Calculated properties

With PBEsol, with independent particles, we obtain for LaRuSi3 [I4mm] (gap: HSE06, wavelength: 365, period: 100, width: 30, height: 150) an index of refraction of the film at 365 nm of 2.68 and a film extinction coefficient at 365 nm of 2.41.
With r2SCAN, we obtain for Rb3InBi2 [Ibam] a compression modulus of 11 GPa.
With r2SCAN+U, we obtain for Cu3Mg2O5 [Cmmm] a highest Γ-point phonon frequency without LO–TO splitting of 746 cm-1.
With r2SCAN, we obtain for the hexagonal TaSi2 (11-20) surface a surface formation energy of 2.28 J m-2.